{"formula": "CaPbI4", "sg": "Pmma", "xc": "r2SCAN", "CBM effective mass [m₀]": 0.30}